First-principles data

Calculations on HfZr6In [Amm2] with PET-OMat-S (machine-learned potential) yield a volume of 22.9 Å³/atom.